DFT results

We ran MACE-MPA-0+D3(BJ) (machine-learned potential) on In3Ga5P2As6 [R3m] and found that its shear modulus (VRH average) is 28.31 GPa, its isotropic Young's modulus in the Voigt–Reuss–Hill (VRH) scheme is 74.32 GPa, its elastic constant C$_{11}$ is 110.2 GPa, its elastic constant C$_{12}$ is 45.40 GPa, its elastic constant C$_{13}$ is 39.32 GPa and its elastic constant C$_{33}$ is 126.4 GPa. When Ag$_3$As$_2$AuBa$_4$P$_2$ [Imm2, #44] is calculated with PET-OMat-S (machine-learned potential), the shear modulus (VRH average) is 28.63 GPa, the isotropic Young's modulus in the Voigt–Reuss–Hill (VRH) scheme is 71.99 GPa, the frequency of the highest optical mode at Γ in the computed cell is 242.2 cm-1, the formation energy referenced to the P$\bar{6}$m2 phases of Ba$_2$Ag$_2$AsP and Ba$_2$Au$_2$AsP is 0.479 meV atom⁻¹, the Poisson's ratio (Hill) is 0.257 and the v$_L$ (polycrystal) is 3.690 km s⁻¹. When MoN$_6$W$_5$ [P$\bar{6}$2m, #189] is calculated with PET-OMat-S (machine-learned potential), the shear modulus (VRH average) is 133.9 GPa, the isotropic Young's modulus in the Voigt–Reuss–Hill (VRH) scheme is 357.2 GPa, the elastic constant C$_{11}$ is 595.3 GPa, the elastic constant C$_{12}$ is 211.9 GPa, the elastic constant C$_{13}$ is 264.4 GPa and the elastic constant C$_{33}$ is 551.3 GPa. We ran MACE-MPA-0 (machine-learned potential) on ordered Ti$_{0.5}$Zr$_{0.5}$Cu [P4mm, #99] and found that its shear modulus (VRH average) is 49.39 GPa, its isotropic Young's modulus in the Voigt–Reuss–Hill (VRH) scheme is 130.1 GPa, its elastic constant C$_{11}$ is 154.7 GPa, its elastic constant C$_{12}$ is 99.99 GPa, its elastic constant C$_{13}$ is 98.92 GPa and its elastic constant C$_{33}$ is 161.7 GPa. We ran MACE-MPA-0+D3(BJ) (machine-learned potential) on Cd$_2$HgMgSeTe$_3$ [Cm, #8] and found that its shear modulus (VRH average) is 11.71 GPa, its isotropic Young's modulus in the Voigt–Reuss–Hill (VRH) scheme is 32.00 GPa, its frequency of the highest optical mode at Γ in the computed cell is 252.9 cm-1, its formation energy referenced to the Cm phases of MgCd$_3$SeTe$_3$ and MgHg$_3$SeTe$_3$ is 0.016 meV atom⁻¹, its Poisson's ratio (Hill) is 0.366 and its v$_L$ (polycrystal) is 3.119 km s⁻¹. We ran SevenNet-l3i5 (machine-learned potential) on CdMg$_3$Se$_3$Te [R3m, #160] and found that its shear modulus (VRH average) is 16.17 GPa, its isotropic Young's modulus in the Voigt–Reuss–Hill (VRH) scheme is 42.90 GPa, its elastic constant C$_{11}$ is 66.49 GPa, its elastic constant C$_{12}$ is 30.68 GPa, its elastic constant C$_{13}$ is 26.19 GPa and its elastic constant C$_{33}$ is 71.12 GPa. When GeSiW [P3$_2$12, #153] is calculated with BEEF-vdW, the shear modulus (VRH average) is 121.3 GPa, the isotropic Young's modulus in the Voigt–Reuss–Hill (VRH) scheme is 300.9 GPa, the elastic constant C$_{11}$ is 348.8 GPa, the elastic constant C$_{12}$ is 75.63 GPa, the elastic constant C$_{13}$ is 130.5 GPa and the elastic constant C$_{33}$ is 376.0 GPa. We ran PBEsol on LaCu2BiO2Se2 [P4mm] and found that its shear modulus (VRH average) is 33.27 GPa, its isotropic Young's modulus in the Voigt–Reuss–Hill (VRH) scheme is 88.35 GPa, its elastic constant C$_{11}$ is 164.0 GPa, its elastic constant C$_{12}$ is 57.18 GPa and its elastic constant C$_{13}$ is 61.73 GPa. When AsNaS$_2$ [Pm, #6] is calculated with PBEsol, the shear modulus (VRH average) is 12.91 GPa, the isotropic Young's modulus in the Voigt–Reuss–Hill (VRH) scheme is 33.41 GPa, the Poisson's ratio (Hill) is 0.294, the v$_L$ (polycrystal) is 3.776 km s⁻¹ and the transverse sound velocity v$_t$ of the polycrystalline aggregate is 2.041 km s⁻¹. We ran MACE-MPA-0 (machine-learned potential) on GaRhV$_2$ [P4/mmm, #123] (remark: doubtful: the cell is unstable against strain in DFT) and found that its shear modulus (VRH average) is 37.37 GPa, its isotropic Young's modulus in the Voigt–Reuss–Hill (VRH) scheme is 104.2 GPa, its elastic constant C$_{11}$ is 175.4 GPa, its elastic constant C$_{12}$ is 173.2 GPa, its elastic constant C$_{13}$ is 136.9 GPa and its elastic constant C$_{33}$ is 240.5 GPa. We ran PBEsol on LaBiGa2O6 [Imm2] and found that its shear modulus (VRH average) is 71.32 GPa, its isotropic Young's modulus in the Voigt–Reuss–Hill (VRH) scheme is 187.7 GPa, its Poisson's ratio (Hill) is 0.316, its v$_L$ (polycrystal) is 5.657 km s⁻¹ and its transverse sound velocity v$_t$ of the polycrystalline aggregate is 2.933 km s⁻¹. When Al$_3$IrNi$_2$Y$_3$ [P$\bar{6}$2m, #189] is calculated with PET-OMat-S (machine-learned potential), the shear modulus (VRH average) is 23.33 GPa, the isotropic Young's modulus in the Voigt–Reuss–Hill (VRH) scheme is 64.70 GPa, the elastic constant C$_{11}$ is 126.8 GPa, the elastic constant C$_{12}$ is 67.80 GPa, the elastic constant C$_{13}$ is 91.69 GPa and the elastic constant C$_{33}$ is 100.3 GPa. We ran PET-OMat-S (machine-learned potential) on LiNaSe$_2$Zn [P3m1, #156] and found that its shear modulus (VRH average) is 18.02 GPa, its isotropic Young's modulus in the Voigt–Reuss–Hill (VRH) scheme is 45.61 GPa, its elastic constant C$_{11}$ is 68.99 GPa, its elastic constant C$_{12}$ is 24.92 GPa, its elastic constant C$_{13}$ is 14.36 GPa and its elastic constant C$_{33}$ is 51.73 GPa. We ran MACE-MPA-0 (machine-learned potential) on K3Ta2NbO9 [P-3m1] and found that its shear modulus (VRH average) is 109.0 GPa, its isotropic Young's modulus in the Voigt–Reuss–Hill (VRH) scheme is 269.3 GPa, its elastic constant C$_{11}$ is 307.7 GPa, its elastic constant C$_{12}$ is 91.17 GPa, its elastic constant C$_{13}$ is 109.6 GPa and its elastic constant C$_{33}$ is 289.8 GPa. We ran MACE-MPA-0 (machine-learned potential) on Pb$_4$SeSn$_2$Te$_5$ [P3m1, #156] and found that its shear modulus (VRH average) is 18.83 GPa, its isotropic Young's modulus in the Voigt–Reuss–Hill (VRH) scheme is 48.16 GPa, its elastic constant C$_{11}$ is 61.97 GPa, its elastic constant C$_{12}$ is 21.24 GPa, its elastic constant C$_{13}$ is 27.47 GPa and its elastic constant C$_{33}$ is 50.47 GPa. When Ga3Al2BAs6 [P3m1] is calculated with PBEsol, the shear modulus (VRH average) is 43.52 GPa, the isotropic Young's modulus in the Voigt–Reuss–Hill (VRH) scheme is 109.6 GPa, the elastic constant C$_{11}$ is 135.2 GPa, the elastic constant C$_{12}$ is 48.34 GPa, the elastic constant C$_{13}$ is 38.10 GPa and the elastic constant C$_{33}$ is 163.3 GPa. When CGe$_4$Sn [I$\bar{4}$m2, #119] is calculated with PET-OMAD-S (machine-learned potential) (remark: doubtful: the cell is unstable against strain in DFT), the shear modulus (VRH average) is 31.54 GPa, the isotropic Young's modulus in the Voigt–Reuss–Hill (VRH) scheme is 83.47 GPa, the elastic constant C$_{11}$ is 118.2 GPa, the elastic constant C$_{12}$ is 55.96 GPa, the elastic constant C$_{13}$ is 60.29 GPa and the elastic constant C$_{33}$ is 118.5 GPa. We ran r2SCAN on CaMg2NBi [P4/mmm] and found that its shear modulus (VRH average) is 56.80 GPa, its isotropic Young's modulus in the Voigt–Reuss–Hill (VRH) scheme is 134.8 GPa, its frequency of the highest optical mode at Γ in the computed cell is 453.1 cm-1, its Poisson's ratio (Hill) is 0.187, its v$_L$ (polycrystal) is 5.222 km s⁻¹ and its transverse sound velocity v$_t$ of the polycrystalline aggregate is 3.240 km s⁻¹. When Ca$_2$O$_3$Zn [Immm, #71] is calculated with MACE-MPA-0 (machine-learned potential), the shear modulus (VRH average) is 41.29 GPa, the isotropic Young's modulus in the Voigt–Reuss–Hill (VRH) scheme is 110.9 GPa, the Poisson's ratio (Hill) is 0.342, the v$_L$ (polycrystal) is 6.404 km s⁻¹, the transverse sound velocity v$_t$ of the polycrystalline aggregate is 3.136 km s⁻¹ and the θ$_D$ from elastic constants is 448.8 K. We ran EAM (force field) on Mo$_2$Ta$_5$ [I4/mmm, #139] and found that its shear modulus (VRH average) is 76.42 GPa, its isotropic Young's modulus in the Voigt–Reuss–Hill (VRH) scheme is 203.9 GPa, its elastic constant C$_{11}$ is 277.4 GPa, its elastic constant C$_{12}$ is 167.4 GPa, its elastic constant C$_{13}$ is 166.6 GPa and its elastic constant C$_{33}$ is 291.4 GPa. When BrClH$_2$K$_4$ [P2/m, #10] is calculated with PBEsol, the shear modulus (VRH average) is 8.69 GPa, the isotropic Young's modulus in the Voigt–Reuss–Hill (VRH) scheme is 21.75 GPa, the Poisson's ratio (Hill) is 0.251, the v$_L$ (polycrystal) is 3.571 km s⁻¹ and the transverse sound velocity v$_t$ of the polycrystalline aggregate is 2.059 km s⁻¹. We ran MACE-MPA-0 (machine-learned potential) on Ta3N2 [R-3c] and found that its shear modulus (VRH average) is 110.2 GPa, its isotropic Young's modulus in the Voigt–Reuss–Hill (VRH) scheme is 294.8 GPa, its elastic constant C$_{11}$ is 472.3 GPa, its elastic constant C$_{12}$ is 217.4 GPa, its elastic constant C$_{13}$ is 236.6 GPa and its elastic constant C$_{33}$ is 411.2 GPa. When SrMgPt2Al [I-4m2] is calculated with SevenNet-0 (machine-learned potential), the shear modulus (VRH average) is 21.13 GPa, the isotropic Young's modulus in the Voigt–Reuss–Hill (VRH) scheme is 58.61 GPa, the elastic constant C$_{11}$ is 96.13 GPa, the elastic constant C$_{12}$ is 66.79 GPa, the elastic constant C$_{13}$ is 84.65 GPa and the elastic constant C$_{33}$ is 156.1 GPa. When Mo$_3$Nb$_2$Ta [P4mm, #99] is calculated with PET-OMat-S (machine-learned potential), the shear modulus (VRH average) is 66.07 GPa, the isotropic Young's modulus in the Voigt–Reuss–Hill (VRH) scheme is 179.7 GPa, the elastic constant C$_{11}$ is 348.1 GPa, the elastic constant C$_{12}$ is 151.4 GPa, the elastic constant C$_{13}$ is 150.4 GPa and the elastic constant C$_{33}$ is 324.0 GPa. When GeIr$_2$PY [I4mm, #107] is calculated with PET-OMat-S (machine-learned potential), the shear modulus (VRH average) is 72.92 GPa, the isotropic Young's modulus in the Voigt–Reuss–Hill (VRH) scheme is 189.5 GPa, the elastic constant C$_{11}$ is 268.2 GPa, the elastic constant C$_{12}$ is 117.9 GPa, the elastic constant C$_{13}$ is 98.64 GPa and the elastic constant C$_{33}$ is 250.8 GPa. When MoNNb [P4/nmm, #129] is calculated with SevenNet-l3i5 (machine-learned potential), the shear modulus (VRH average) is 101.3 GPa, the isotropic Young's modulus in the Voigt–Reuss–Hill (VRH) scheme is 270.2 GPa, the elastic constant C$_{11}$ is 362.4 GPa, the elastic constant C$_{12}$ is 228.7 GPa, the elastic constant C$_{13}$ is 209.4 GPa and the elastic constant C$_{33}$ is 427.8 GPa. When ClCs$_2$Cu [Cmcm, #63] is calculated with PET-MAD-S 1.6 (machine-learned potential), the shear modulus (VRH average) is 5.97 GPa, the isotropic Young's modulus in the Voigt–Reuss–Hill (VRH) scheme is 15.08 GPa, the Poisson's ratio (Hill) is 0.262, the v$_L$ (polycrystal) is 2.278 km s⁻¹, the transverse sound velocity v$_t$ of the polycrystalline aggregate is 1.293 km s⁻¹ and the θ$_D$ from elastic constants is 122.8 K. When W3MoC4 [Cmm2] is calculated with PET-MAD-S 1.6 (machine-learned potential), the shear modulus (VRH average) is 216.9 GPa, the isotropic Young's modulus in the Voigt–Reuss–Hill (VRH) scheme is 528.2 GPa, the Poisson's ratio (Hill) is 0.218, the v$_L$ (polycrystal) is 6.610 km s⁻¹, the transverse sound velocity v$_t$ of the polycrystalline aggregate is 3.971 km s⁻¹ and the θ$_D$ from elastic constants is 597.3 K. When C$_3$SiTaV [P3m1, #156] is calculated with PET-OMat-S (machine-learned potential), the shear modulus (VRH average) is 65.89 GPa, the isotropic Young's modulus in the Voigt–Reuss–Hill (VRH) scheme is 177.6 GPa, the elastic constant C$_{11}$ is 323.8 GPa, the elastic constant C$_{12}$ is 128.6 GPa, the elastic constant C$_{13}$ is 129.7 GPa and the elastic constant C$_{33}$ is 329.3 GPa. We ran SevenNet-0 (machine-learned potential) on OP$_2$TiZr [C2/m, #12] and found that its shear modulus (VRH average) is 29.15 GPa, its isotropic Young's modulus in the Voigt–Reuss–Hill (VRH) scheme is 77.87 GPa, its Poisson's ratio (Hill) is 0.336, its v$_L$ (polycrystal) is 5.256 km s⁻¹, its transverse sound velocity v$_t$ of the polycrystalline aggregate is 2.615 km s⁻¹ and its θ$_D$ from elastic constants is 340.4 K. We ran MACE-MPA-0 (machine-learned potential) on Ba$_2$O$_6$TaTi [P4/mmm, #123] and found that its shear modulus (VRH average) is 86.56 GPa, its isotropic Young's modulus in the Voigt–Reuss–Hill (VRH) scheme is 217.4 GPa, its elastic constant C$_{11}$ is 256.7 GPa, its elastic constant C$_{12}$ is 78.50 GPa, its elastic constant C$_{13}$ is 94.73 GPa and its elastic constant C$_{33}$ is 291.4 GPa. When HfOTi$_2$ [Cmmm, #65] is calculated with MACE-MPA-0 (machine-learned potential), the shear modulus (VRH average) is 82.58 GPa, the isotropic Young's modulus in the Voigt–Reuss–Hill (VRH) scheme is 214.0 GPa, the Poisson's ratio (Hill) is 0.296, the v$_L$ (polycrystal) is 5.879 km s⁻¹, the transverse sound velocity v$_t$ of the polycrystalline aggregate is 3.167 km s⁻¹ and the θ$_D$ from elastic constants is 430.4 K.